Calculated properties

Within scalar-relativistic r2SCAN, an isolated F⁰–Cs⁰ atom pair (lowest electronic state found, positive when Cs carries the partial positive charge) is found to have a dipole moment (0.2 Å apart) of 3.44 D, a dipole moment (0.25 Å apart) of 2.41 D, a dipole moment (0.3 Å apart) of 3.43 D, a dipole moment (0.35 Å apart) of 1.91 D, a dipole moment (0.4 Å apart) of -0.98 D and a dipole moment (0.45 Å apart) of -0.76 D.

an isolated Cd⁰–Te⁰ atom pair (lowest electronic state found, positive when Te carries the partial positive charge) was studied in scalar-relativistic r2SCAN, where its dipole moment (2.4 Å apart) equals -4.83 D and its dipole moment (2.6 Å apart) equals -5.18 D.

Within PBE0-D3(BJ), gaseous BiH2(OtBu) is found to have a dipole moment of 1.18 D, a HOMO energy of -7.26 eV, a theoretical HOMO-LUMO gap of 6.19 eV, a zero-point energy of 361.6 kJ/mol, a standard entropy at 298 K of 401 J/(mol K) and a harmonic wavenumber of the strongest infrared band of 1785 cm-1.

Within PBE0-D3(BJ), gaseous HfBr (remark: spin-orbit coupling is treated only roughly) is found to have a dipole moment of 1.47 D, a HOMO energy of -5.17 eV, a theoretical HOMO-LUMO gap of 3.00 eV, a zero-point energy of 1.5 kJ/mol, a standard entropy at 298 K of 269 J/(mol K) and a harmonic wavenumber of the strongest infrared band of 250 cm-1.

Within scalar-relativistic r2SCAN, an isolated pair of neutral F and K atoms (lowest electronic state found, positive if the K end is positive) is found to have a dipole moment (1.5 Å apart) of 3.02 D, a dipole moment (1.6 Å apart) of 4.09 D and a dipole moment (1.8 Å apart) of 5.85 D.

gaseous Fe(C8H18N)2 (C8H18N has SMILES CC(C)(C)[N-]C(C)(C)C) (from the crystal with space group P212121, 4 formula units per primitive cell) was studied in rev-vdW-DF2, where its dipole moment equals 0.01 D and its mean Fe-N bond length equals 1.872 Å.

gaseous NH2Cl (name: chloroamine) was studied in ωB97M-V without VV10//ωB97X-D3(BJ), where its dipole moment equals 1.93 D and its mean static electronic polarizability equals 4.01 Å³.

Within ωB97M-V without VV10//ωB97X-D3(BJ), gaseous TiOI (name: iodooxotitanium) is found to have a dipole moment of 4.01 D.

gaseous AlH2(nBu) (name: butyldihydridoaluminium) was studied in ωB97M-V without VV10//ωB97X-D3(BJ), where its dipole moment equals 1.68 D.

an isolated Cu⁰–Os⁰ atom pair (lowest electronic state found, positive when Os carries the partial positive charge) was studied in scalar-relativistic r2SCAN, where its dipole moment (0.35 Å apart) equals -0.48 D, its dipole moment (0.4 Å apart) equals 1.27 D, its dipole moment (0.45 Å apart) equals 2.50 D, its dipole moment (0.5 Å apart) equals 3.78 D, its dipole moment (0.6 Å apart) equals 2.68 D and its dipole moment (0.7 Å apart) equals 3.05 D.

gaseous Ge(OH) was studied in PBE0-D3(BJ), where its dipole moment equals 1.25 D, its HOMO energy equals -4.77 eV, its theoretical HOMO-LUMO gap equals 2.38 eV, its zero-point energy equals 32.0 kJ/mol, its standard entropy at 298 K equals 252 J/(mol K) and its harmonic wavenumber of the strongest infrared band equals 682 cm-1.

Within scalar-relativistic r2SCAN, an isolated Rb⁰–Pd⁰ atom pair (lowest electronic state found, positive when Pd carries the partial positive charge) is found to have a dipole moment (2.2 Å apart) of -6.14 D and a dipole moment (2.4 Å apart) of -6.32 D.

an isolated pair of neutral Nb and Hg atoms (lowest electronic state found, positive if the Hg end is positive) was studied in scalar-relativistic r2SCAN, where its dipole moment (0.8 Å apart) equals -5.05 D, its dipole moment (0.9 Å apart) equals -0.30 D, its dipole moment (1 Å apart) equals -0.34 D, its dipole moment (1.1 Å apart) equals -0.63 D, its dipole moment (1.2 Å apart) equals -1.12 D and its dipole moment (1.3 Å apart) equals -1.68 D.

Within PBE0-D3(BJ), gaseous SeCl(SH) is found to have a dipole moment of 1.68 D, a HOMO energy of -7.09 eV, a theoretical HOMO-LUMO gap of 4.71 eV, a zero-point energy of 29.2 kJ/mol, a standard entropy at 298 K of 311 J/(mol K) and a harmonic wavenumber of the strongest infrared band of 389 cm-1.

an isolated pair of neutral P and Ag atoms (lowest electronic state found, positive if the Ag end is positive) was studied in scalar-relativistic r2SCAN, where its dipole moment (0.6 Å apart) equals 1.03 D, its dipole moment (0.7 Å apart) equals 2.34 D, its dipole moment (0.8 Å apart) equals 0.87 D, its dipole moment (0.9 Å apart) equals 0.76 D, its dipole moment (1 Å apart) equals 0.90 D and its dipole moment (1.1 Å apart) equals -0.29 D.

Within scalar-relativistic r2SCAN, an isolated K⁰–Lu⁰ atom pair (lowest electronic state found, positive when Lu carries the partial positive charge) is found to have a dipole moment (2.2 Å apart) of -4.14 D, a dipole moment (2.4 Å apart) of -4.49 D, a dipole moment (2.6 Å apart) of -4.66 D, a dipole moment (2.8 Å apart) of -4.78 D, a dipole moment (3 Å apart) of -4.94 D and a dipole moment (3.25 Å apart) of -5.27 D.

Within ωB97X-D3(BJ), gaseous RuH(SiHCl2)(CH3)Cp(CO) is found to have a dipole moment of 4.60 D.

Within PBE0-D3(BJ), gaseous NH2I is found to have a dipole moment of 1.54 D, a HOMO energy of -6.97 eV, a theoretical HOMO-LUMO gap of 5.06 eV, a zero-point energy of 67.1 kJ/mol, a standard entropy at 298 K of 259 J/(mol K) and a harmonic wavenumber of the strongest infrared band of 944 cm-1.

gaseous GeFCl3 (name: trichlorofluorogermane) was studied in ωB97M-V without VV10//ωB97X-D3(BJ), where its dipole moment equals 0.99 D.

gaseous CF was studied in PBE0-D3(BJ), where its dipole moment equals 0.80 D, its HOMO energy equals -6.26 eV, its theoretical HOMO-LUMO gap equals 3.47 eV, its zero-point energy equals 8.0 kJ/mol, its standard entropy at 298 K equals 213 J/(mol K) and its harmonic wavenumber of the strongest infrared band equals 1331 cm-1.

gaseous Si(SH)4 was studied in PBE0-D3(BJ), where its dipole moment equals 0.01 D, its HOMO energy equals -7.63 eV, its theoretical HOMO-LUMO gap equals 6.94 eV, its zero-point energy equals 104.8 kJ/mol, its standard entropy at 298 K equals 391 J/(mol K) and its harmonic wavenumber of the strongest infrared band equals 549 cm-1.

Within scalar-relativistic r2SCAN, an isolated pair of neutral H and S atoms (lowest electronic state found, positive if the S end is positive) is found to have a dipole moment (0.6 Å apart) of -0.70 D, a dipole moment (0.7 Å apart) of -0.74 D, a dipole moment (0.8 Å apart) of -0.76 D, a dipole moment (0.9 Å apart) of -0.76 D, a dipole moment (1 Å apart) of -0.77 D and a dipole moment (1.1 Å apart) of -0.78 D.

Within ωB97M-V without VV10//ωB97X-D3(BJ), gaseous AlMe(iBu) (name: isobutyl(methyl)aluminium) is found to have a dipole moment of 0.50 D.

Within scalar-relativistic r2SCAN, an isolated In⁰–Pb⁰ atom pair (lowest electronic state found, positive when Pb carries the partial positive charge) is found to have a dipole moment (2.6 Å apart) of -0.50 D.

gaseous SnEt (name: ethyltin) was studied in ωB97M-V without VV10//ωB97X-D3(BJ), where its dipole moment equals 0.46 D.

an isolated Xe⁰–Au⁰ atom pair (lowest electronic state found, positive when Au carries the partial positive charge) was studied in scalar-relativistic r2SCAN, where its dipole moment (0.9 Å apart) equals 0.01 D, its dipole moment (1 Å apart) equals -1.25 D, its dipole moment (1.1 Å apart) equals -2.08 D, its dipole moment (1.2 Å apart) equals -2.29 D, its dipole moment (1.3 Å apart) equals -2.22 D and its dipole moment (1.4 Å apart) equals -2.12 D.

an isolated Mo⁰–Sb⁰ atom pair (lowest electronic state found, positive when Sb carries the partial positive charge) was studied in scalar-relativistic r2SCAN, where its dipole moment (0.35 Å apart) equals -1.92 D, its dipole moment (0.4 Å apart) equals -1.55 D, its dipole moment (0.45 Å apart) equals -2.54 D, its dipole moment (0.5 Å apart) equals -4.02 D, its dipole moment (0.6 Å apart) equals -0.27 D and its dipole moment (0.7 Å apart) equals -0.27 D.

gaseous Al(SiH2Cl)(CH3)2 was studied in ωB97X-D3(BJ), where its dipole moment equals 2.67 D.

Within scalar-relativistic r2SCAN, an isolated Ne⁰–Y⁰ atom pair (lowest electronic state found, positive when Y carries the partial positive charge) is found to have a dipole moment (1.1 Å apart) of -0.97 D, a dipole moment (1.2 Å apart) of -1.21 D, a dipole moment (1.3 Å apart) of -1.31 D, a dipole moment (1.4 Å apart) of -1.38 D, a dipole moment (1.5 Å apart) of -1.48 D and a dipole moment (1.6 Å apart) of -1.61 D.

gaseous B(OEt)2 (name: diethoxoboron) was studied in ωB97M-V without VV10//ωB97X-D3(BJ), where its dipole moment equals 2.03 D.

Within ωB97X-D3(BJ), gaseous GeH3 is found to have a dipole moment of 0.02 D.

an isolated Si⁰–Mo⁰ atom pair (lowest electronic state found, positive when Mo carries the partial positive charge) was studied in scalar-relativistic r2SCAN, where its dipole moment (1.8 Å apart) equals 1.17 D, its dipole moment (2 Å apart) equals 1.73 D and its dipole moment (2.2 Å apart) equals 2.19 D.